First-principles data

[DFT (r2SCAN)] tetragonal Ta4Os2NiPdSn4 (space group I-4, No. 82), +3% (001) biaxial strain, out-of-plane dimension fixed: calculated direct gap Eg,dir = 1.003 eV
[TASK] rhombohedral ordered Rb1.5KLi0.5As (space group R-3m, No. 166): calculated direct gap Eg,dir = 2.722 eV
[DFT (PBEsol)] monoclinic HfWO5 (space group C2/m, No. 12), uniaxially strained by +1% along [001]: calculated direct gap Eg,dir = 2.117 eV
[r2SCAN0+SOC] monoclinic La2Mo4O15 (space group P21/c, No. 14): calculated direct gap Eg,dir = 5.733 eV